Simulation summary

DFT (r2SCAN) run on Mg2ZrH6 [P-3m1], no spin finished: calculated band gap = 0.00 eV